According to ωB97X-D3(BJ), gaseous IrCp(C4H6) (name: (butadiene)(cyclopentadienyl)iridium) has a shortest Ir-C distance (center to ligand) of 2.111 Å, a longest Ir-C distance (center to ligand) of 2.259 Å and a C4H6-Ir-Cp angle of 174 degrees.

At the DD-PBE0 on HSE06 geometries level, a vacancy of Al in theta-Al2O3 (space group C2/m) (charge +2, spin 3/2, on the Al site with 4 O at a mean 1.77 Å, about C1 symmetry, nucleus: Al with 6 O at 1.78 to 2.10 Å, part of the defect, 3.49 Å from the atom with the most spin) (remark: a lower, rearranged state exists; the state is in doubt; the ground state is unsure; the isotropic part lacks core polarization) shows an isotropic ²⁷Al hyperfine coupling a of -12.0 MHz and an axial ²⁷Al hyperfine coupling b (A∥ = a + 2b) of 0.51 MHz.

At the HSE06 on r2SCAN geometries level, an In atom (bonded to 6 O; 3.88 Å from the defect) at interstitial H (charge -1; as a hydroxyl; nearest metals In at 2.6 Å, In at 2.8 Å, In at 2.8 Å, In at 2.9 Å and Ga at 3.0 Å) in amorphous In-Ga oxide (In:Ga = 3:1) (remark: such values missed their lab check, which had only other elements; a learned potential made the glass; the structure isn't a minimum in HSE06; it may ionize in a larger cell; metals trap two of the electrons, and in HSE06 such forms are almost never as stable as charge +1; includes a lasting rearrangement of the glass; the sign means little, as η is near 1) shows a quadrupole coupling C_Q of ¹¹⁵In of 119 MHz.

At the PBE0-D3(BJ)//ωB97X-D3(BJ) level, the gas-phase dissociative ionization e⁻ + Al(EtCp)Me2 → Al(EtCp)Me + CH3⁺ + 2 e⁻ (remark: not checked against measurements) shows a thermochemical threshold energy at 0 K of 13.15 eV.

At the r2SCAN+rVV10 level, a C atom (in C7H10Ru; bonded to 2 H and 2 C) of the adsorbed product of the step Si-H* + Ru(EtCp)(dmpd) → Si-Ru(EtCp)* + Hdmpd (dmpd = 2,4-dimethylpentadienyl) on (2×1)-reconstructed Si(100) surface with each dimer atom capped by one H (surface concentration Γ = 0.85 nm⁻²) (remark: the product may have lower forms) shows a bond length C-H of 1.10 Å, a shortest bond length C-C of 1.49 Å, a longest bond length C-C of 1.52 Å and a height above the adsorbate-free surface's top heavy atom of 3.9 Å.

According to RPBE ΔSCF on r2SCAN+rVV10 geometries, an F atom (bonded to Ta, and to Ru of the surface; one of 3 alike) of intact adsorbed TaF5 on clean Ru(0001) surface (surface concentration Γ = 0.99 nm⁻²) (remark: its lab check passed, but had no case like this) has a core-level F 1s binding energy (from the Fermi level, calibrated to one measured line) of 684.37 eV.

At the LDA level, monoclinic (P21/c) ZrO2 with Y on 6.25% of the cation sites and Ta on 6.25% of the cation sites (clamped to the polar phase's (001) plane at +2% biaxial strain, in its own lowest orientation, one quasi-random Zr28Y2Ta2O64 cell) (remark: not checked against measurements) shows a computed band gap (counting any defect levels) of 3.49 eV.

According to HSE06, Ru on Mo's site in 2H-MoSe2 (space group P63/mmc) (remark: less sure for a partly filled d or f shell) has a transition level above valence band (+1/0) of 0.45 eV, a transition level below conduction band (+1/0) of 0.96 eV, a transition level above valence band (0/-1) of 1.16 eV and a transition level below conduction band (0/-1) of 0.25 eV.

At the r2SCAN+rVV10 level, the reaction O-Mg(C5H5)* + H2O → O-Mg(OH)* + CpH (co-reactant's ligand exchange; following O-H* + MgCp2 → O-Mg(C5H5)* + CpH; the grafted Mg is bonded to one O and one OH of the surface) on amorphous InGaZnO4 surface with an OH density of 6.9 nm⁻² (A = 1.16 nm² per surface cell) (remark: one patch of a glass that a learned potential made) shows a zero-point correction to the activation barrier (from the adsorbed state) of -0.13 eV, a zero-point correction to the transition-state energy (relative to the separated reactants) of -0.02 eV, a zero-point correction to the adsorption energy before reaction of 0.11 eV and a zero-point correction to the reaction energy (from the separated reactants to the separated products) of 0.03 eV.

According to rev-vdW-DF2, subsurface interstitial C under the Si-terminated tetragonal WSi2(112) surface (1.2 C atoms/nm², most stable site 2.15 to 4.3 Å deep) (remark: a host atom moved far off its site) has a largest displacement of a host atom of 1.25 Å and a strain energy of the host lattice of 2.82 eV.

According to r2SCAN-D4//PBE0-D3(BJ), the gas-phase reaction Ru(allyl)2 → Ru(allyl) + allyl (remark: not checked against measurements; a ground state's spin is unsure) has a bond dissociation enthalpy at 298 K of 309.3 kJ/mol.

At the r2SCAN+rVV10//rev-vdW-DF2 level, CCCH2CH(O)CC* → CCCH2CHO* + C2* on W(110) (remark: the same calculation in rev-vdW-DF2 missed its lab check; the barrier may be too low, as DFT didn't follow the whole path) shows an activation barrier from the adsorbed reactant of 0.73 eV.

According to r2SCAN+rVV10, the reaction Ru(tmm)(CO)3 → Ru(tmm)(CO)2* + CO* (Ru(tmm)(CO)3 = tricarbonyl(trimethylenemethane)ruthenium) at a full inhibitor layer of 1,3-dimethylimidazol-2-ylidene (bound by IMe → C5H7N2* + ½ H2; 3.4 per nm²), less one molecule per cell, on bare Cu(111) (1.48 nm² cell) (remark: not checked against measurements; the inhibitors move aside, over an unknown barrier) has a transition-state energy (relative to the separated reactants) of 0.12 eV, an activation barrier (from the adsorbed state) of 0.70 eV, a shift of the transition-state energy by the inhibitor (inhibited less uninhibited surface, each at its best site) of 0.88 eV and a reaction energy (from the separated reactants to the adsorbed products) of -0.44 eV.

At the PBE0-D3(BJ)//ωB97X-D3(BJ) level, gaseous Si(OMe)3(OAc) (name: (acetato)trimethoxysilane) (remark: not checked against measurements; the ion is at best metastable) shows an adiabatic electron affinity of -0.35 eV and an anion vertical detachment energy of 1.91 eV.

At the ωB97X-D3(BJ) level, gaseous GaEtCl (name: chloro(ethyl)gallium) shows a zero-point energy of 1.791 eV.

According to HSE06, an O vacancy (V_{O}) in A-type lanthanum oxide (charge-state-specific ground-state geometry) (remark: its two charges lie on unlike sites or axes; not checked against measurements) has a transition level above valence band (+2/+1) of 3.68 eV, a pressure coefficient of the transition level's height above the valence band (+2/+1) of 6 meV/GPa and a pressure coefficient of the transition level's depth below the conduction band (+2/+1) of -1 meV/GPa.

According to B3LYP-D4/C-PCM with 12 explicit outer waters, the water-solvated anion C3H6NO3⁻ (singlet, protonated at alcohol O; ligand, in any protonation state: L-serinate) has a mean number of hydrogen bonds donated to the outer waters of 1.7 and a mean number of hydrogen bonds accepted from the outer waters of 6.7.

At the RPBE//rev-vdW-DF2 level, the reaction IrH(CO)3* + H* → Ir(CO)3* + H2* on Ir(111) (remark: a lower path, on which other bonds change too, may exist) shows an activation barrier from the separately adsorbed reactants of 0.95 eV.

According to r2SCAN, Br on the O site (Br_{O}) in monoclinic hafnium oxide (space group #14) (O site with Hf coordination number 3 and average bond distance 2.08 Å, supercell moment 0 μB for charge +3, 1 μB for charge +2) (remark: it has rearranged away from the named sites; one charge is never the lowest (negative U); from an extrapolated curve; such values missed their lab check) has a relaxation energy (charge +3, from the geometry of charge +2) of 1.37 eV and a Huang Rhys factor (charge +3, from the geometry of charge +2) of 52.

At the LAK on r2SCAN geometries level, an O atom (bonded to 1 In, 2 Ga and 1 Zn; to 1 In, 1 Ga and 1 Zn without the defect; 2.51 Å from the defect) at interstitial H (charge -1; as a hydroxyl; nearest metals Zn at 2.5 Å, In at 2.7 Å, In at 2.7 Å, In at 2.9 Å and Ga at 3.1 Å) in a-InGaZnO (In:Ga:Zn = 4:2:3) (remark: such values missed their lab check; a learned potential made the glass; it may ionize in a larger cell; metals trap two of the electrons, and in HSE06 such forms are almost never as stable as charge +1) shows a quadrupole coupling C_Q of ¹⁷O of 1.97 MHz.

According to RPBE//rev-vdW-DF2, (CH3)3CNH2 on Rh(111) with 7.9 preadsorbed NH per nm² (in-plane cell area 1.01 nm²) (remark: the same calculation in rev-vdW-DF2 missed its lab check on clean surfaces) has an adsorption energy (negative if bound) of 0.13 eV.

According to HSE06 on r2SCAN geometries, an O atom (bonded to 1 In, 1 Ga and 2 Zn; 3.49 Å from the defect) at interstitial H (charge -1; as H on metal; nearest metals Zn at 1.7 Å, In at 2.3 Å, In at 2.4 Å, In at 2.5 Å and In at 3.0 Å) in a-InGaZnO (In:Ga:Zn = 4:1:1) (remark: such values missed their lab check; a learned potential made the glass; usually not the lowest form at this charge; includes a lasting rearrangement of the glass) has a quadrupole coupling C_Q of ¹⁷O of 1.84 MHz.

At the r2SCAN+rVV10 level, bulk wurtzite Ga0.67Sc0.33N (ordered alloy with zigzag chains of the rarer cation, stress-free) (remark: not checked against measurements) shows a spontaneous polarization normal to (0001) (counted from the layered hexagonal structure) of 114.9 μC/cm².

At the LDA level, monoclinic (P21/c) Hf0.5Zr0.5O2 with Yb on 12.5% of the cation sites and compensating vacancies on 3.12% of the O sites (stress-free, one quasi-random Hf14Zr14Yb4O62 cell) (remark: not checked against measurements) shows a shortest edge of the pseudocubic cell of 5.120 Å, a middle edge of the pseudocubic cell of 5.160 Å and a longest edge of the pseudocubic cell of 5.267 Å.